{"formula": "Sn4SSe7", "case": "substitutional Cl on the Se site (site 7 of 7) in a sheet, site fraction 1/21", "xc": "r2SCAN+rVV10", "remark": "doubtful", "substitution energy [eV]": -0.85}
{"formula": "Sn3Ge5SeTe7", "sg": "P1, triclinic", "case": "substitutional Sb on the Te site (site 2 of 7), site fraction 1/14", "xc": "PET-OMAD-S (machine-learned potential)", "substitution energy [eV]": 0.53}
{"formula": "URh2Ge2", "sg": "Cmme, orthorhombic", "case": "substitutional As on the Ge site (5-fold site), site fraction 1/12", "xc": "SOGGA11", "remark": "not the ground state; doubtful: it includes the strain energy of another functional's geometry", "substitution energy [eV]": -0.31}
{"formula": "La3Rh9B2Sb", "sg": "P-3m1, trigonal", "case": "substitutional Cl on the B site, site fraction 1/4", "xc": "PBEsol", "substitution energy [eV]": 2.08}
{"formula": "Hf3Ni2Si4", "sg": "C2/m, monoclinic", "case": "substitutional Ge on the Si site (3-fold site), site fraction 1/12", "xc": "LDA", "remark": "doubtful: it includes the strain energy of another functional's geometry", "substitution energy [eV]": 0.68}
{"formula": "AgSbGa2S5", "case": "substitutional Sn on the Sb site in a sheet, site fraction 1/4", "xc": "LDA", "remark": "doubtful: it includes the strain energy of another functional's geometry", "substitution energy [eV]": -0.61}
{"formula": "La6As2SbBi3", "sg": "P-1, triclinic", "case": "substitutional Te on the Bi site (site 2 of 2), site fraction 1/9", "xc": "PBEsol", "substitution energy [eV]": -1.60}
{"formula": "Y6RhZn5", "sg": "C2/m, monoclinic", "case": "substitutional Ga on the Zn site (next to 8 Y and 6 Zn), site fraction 1/15", "xc": "r2SCAN+D3(BJ)", "substitution energy [eV]": -0.68}
{"formula": "InAl3N2P2", "sg": "Pm, monoclinic", "case": "substitutional Sn on the In site, site fraction 1/4", "xc": "PBEsol", "substitution energy [eV]": 0.86}
{"formula": "Ba2In2Bi2P", "sg": "C2/m, monoclinic", "case": "substitutional Sn on the Bi site, site fraction 1/8", "xc": "BEEF-vdW", "remark": "doubtful: it includes the strain energy of another functional's geometry", "substitution energy [eV]": 0.13}
{"formula": "A15 Cr3Ge", "case": "substitutional Al on the Ge site, site fraction 1/8", "xc": "r2SCAN", "substitution energy [eV]": 0.07}
{"formula": "Y2Pd5Ag", "sg": "I4/mmm", "case": "Mg substituting for Ag, 1 in 4", "xc": "r2SCAN", "remark": "doubtful", "substitution energy [eV]": -0.03}
{"formula": "MgCu5O8", "sg": "I-4m2, tetragonal", "case": "substitutional Au on the Cu site (4-fold site), site fraction 1/10", "xc": "PBEsol", "remark": "not the ground state", "substitution energy [eV]": 2.16}
{"formula": "Zr3Pd3Zn2Al", "sg": "Cm", "case": "Ga substituting for Zn, 1 in 12", "xc": "PBEsol", "substitution energy [eV]": -0.63}
{"formula": "Ba3SrNb2O9", "sg": "P-3m1", "case": "C substituting for O (6-fold site), 1 in 18", "xc": "PBEsol", "substitution energy [eV]": 8.42}
{"formula": "phi-AgIn2", "sg": "I4/mcm, tetragonal", "case": "substitutional Pt on the Ag site, site fraction 1/8", "xc": "PBEsol", "substitution energy [eV]": -1.10}
{"formula": "Cs2KIrO6", "sg": "Fm-3m, cubic", "case": "substitutional Cl on the O site, site fraction 1/24", "xc": "PBEsol", "remark": "doubtful", "substitution energy [eV]": -0.50}
{"formula": "manganese diboride", "sg": "P6/mmm, hexagonal", "case": "substitutional N on the B site, site fraction 1/16", "xc": "PBEsol", "substitution energy [eV]": 2.01}
{"formula": "HfZr2NbN4", "sg": "P2/m, monoclinic", "case": "substitutional C on the N site (next to 2 Hf, 1 Nb and 3 Zr), site fraction 1/16", "xc": "PBEsol", "substitution energy [eV]": 1.58}
{"formula": "tricopper nitride", "sg": "Pm-3m, cubic", "case": "substitutional Cd on the Cu site, site fraction 1/24", "xc": "BEEF-vdW", "remark": "doubtful: it includes the strain energy of another functional's geometry", "substitution energy [eV]": 0.65}
{"formula": "SrZn2Al6", "sg": "P4/mmm, tetragonal", "case": "substitutional Ca on the Sr site, site fraction 1/4", "xc": "optB88-vdW", "remark": "doubtful: it includes the strain energy of another functional's geometry", "substitution energy [eV]": -0.03}
{"formula": "MgY2Ag", "sg": "Fm-3m, cubic", "case": "substitutional Pt on the Ag site, site fraction 1/8", "xc": "PET-OMat-S (machine-learned potential)", "substitution energy [eV]": -1.78}
{"formula": "HfNi2Cu", "sg": "I4/mmm", "case": "Zr substituting for Hf, 1 in 8", "xc": "HSE06", "remark": "doubtful: it includes the strain energy of another functional's geometry", "substitution energy [eV]": 0.11}
{"formula": "SbAsS3", "sg": "Pnma, orthorhombic", "case": "substitutional Pb on the Sb site, site fraction 1/8", "xc": "r2SCAN+rVV10", "remark": "doubtful: the cells may differ in a second way, such as a distortion that only some of them made, so their differences needn't come from the stated change", "substitution energy [eV]": -0.13}
{"formula": "cadmium tin diphosphide chalcopyrite", "case": "substitutional Ga on the Cd site, site fraction 1/8", "xc": "SevenNet-l3i5+D3(BJ) (machine-learned potential)", "substitution energy [eV]": -0.51}
{"formula": "Fe4Al3B2", "sg": "P4/mmm, tetragonal", "case": "substitutional Sn on the Al site (next to 2 Al, 4 B and 8 Fe), site fraction 1/12", "xc": "PBEsol", "substitution energy [eV]": 3.12}
{"formula": "Ba2SrSn2Sb4", "sg": "C2/m, monoclinic", "case": "substitutional Si on the Sb site (7-fold site), site fraction 1/16", "xc": "r2SCAN", "substitution energy [eV]": 0.78}
{"formula": "Ca2Ir3PtSi4", "sg": "C222, orthorhombic", "case": "substitutional Al on the Si site (site 2 of 3), site fraction 1/12", "xc": "r2SCAN", "substitution energy [eV]": -0.11}
{"formula": "Sr3NbTi2O9", "sg": "P-3m1, trigonal", "case": "substitutional S on the O site (next to 2 Ti), site fraction 1/27", "xc": "PBEsol", "substitution energy [eV]": 3.77}
{"formula": "V2GaC", "sg": "P63/mmc", "case": "Se substituting for C, 1 in 8", "xc": "HSE06", "remark": "doubtful: it includes the strain energy of another functional's geometry", "substitution energy [eV]": 4.27}
{"formula": "cubic antiperovskite copper palladium nitride", "case": "substitutional Pb on the Pd site, site fraction 1/8", "xc": "BEEF-vdW", "substitution energy [eV]": 1.85}
{"formula": "ScHfRuNi", "sg": "F-43m, cubic", "case": "substitutional Mn on the Ru site, site fraction 1/8", "xc": "r2SCAN+rVV10", "substitution energy [eV]": 1.68}